Calculated properties

## V5Al3 (C2/m, #12), point defect Mo(V) (next to 4 Al and 8 V), on 1 of 20 sublattice sites
DFT-r2SCAN results
substitution energy E_sub: 0.2 eV